DFT results

Within PBEsol, the V<sub>Rb</sub> (q = 0) defect in RbCl<sub>2</sub> (space group I4/mmm) (30-atom cell, Rb-rich) is found to have an E<sub>form</sub> of 4.98 eV.
Within EAM (force field), Ti2PtAl3 (space group P63/mmc) (remark: doubtful: it relaxed to a cell whose proportions differ from the given one's by over 8%) is found to have a compression modulus of 99 GPa.
V<sub>5</sub>Ru<sub>2</sub>(100) (space group C2/m) (4.6 Å film) was studied in r2SCAN+SOC, where its WF equals 4.08 eV.
NiCu<sub>2</sub>Al(100) (space group I4/mmm) (5.3 Å film) was studied in vdW-DF2, where its DOS within ~0.2 eV of E<sub>F</sub> equals 0.427 states/eV per atom.
VPt(101) (space group P4/mmm) (6.6 Å film) was studied in PBEsol, where its WF equals 5.09 eV.
The Ga<sub>Pt</sub> defect in CsHPtF<sub>6</sub> (space group C2) (1 in 4) was studied in r2SCAN, where its lattice parameter a equals 8.005 Å, its b equals 8.549 Å, its c equals 5.044 Å, its average distance from the dopant site to its 6 nearest neighbors equals 2.185 Å and its relative change in volume per atom equals 2.604 %.
Within BLYP, Sr<sub>2</sub>RhZn(11-20) (space group R3m) (6.5 Å film) (remark: doubtful) is found to have a DOS within ~0.2 eV of E<sub>F</sub> of 0.648 states/eV per atom.
Rb<sub>2</sub>PdF<sub>3</sub>Cl(110) (space group Amm2) (7.1 Å film) was studied in r2SCAN, where its theoretical smallest direct gap equals 2.162 eV.
Ti<sub>2</sub>CrIr (space group Fm-3m) was studied in PBEsol, where its mean atomic volume equals 13.9 Å^3/atom.
Within PBEsol+SOC, LaCo<sub>2</sub>(11-20) (space group P6/mmm) (5.8 Å film) is found to have a surface energy σ of 1.71 J/m2.
Ba<sub>4</sub>N<sub>2</sub>FBr (space group C2/m) was studied in PBEsol, where its mean atomic volume equals 25.1 Å^3/atom.
Within HISS, NiZn<sub>13</sub>(110) (space group C2/m) (12.0 Å film) (remark: doubtful: it includes the strain energy of another functional's geometry) is found to have a surface energy σ of 0.96 J/m2.
Within PET-OMat-S (machine-learned potential), a neutral Zn vacancy (site 2 of 3) in Zn7Al (space group P-6m2) (48-atom cell, Zn-rich) (remark: doubtful: it relaxed to a cell whose proportions differ from the given one's by over 8%) is found to have an E<sub>form</sub> of 0.33 eV.
The (010) surface of Rb2PdO2 (space group Cmc21) (5.6 Å film) was studied in r2SCAN, where its IP equals 1.15 eV.
Within HSE06, RbLuO<sub>2</sub>(11-20) (space group P6<sub>3</sub>/mmc) (5.1 Å film) is found to have a CBM depth below vacuum of 1.07 eV.
The Ga<sub>Pt</sub> defect in SrPtZn (space group Pnma) (1 in 8) was studied in r2SCAN, where its DOS within ~0.4 eV of E<sub>F</sub> equals 0.422 states/eV per atom.